Calculated properties

According to PBEsol, HgBiSbF₈ (Cm) has a mean electron effective mass of 1.50 electron masses.